Q: What does r²SCAN give for CuBe2GaS4 in I-42m?
A: The ε_elec from r2SCAN is 5.99.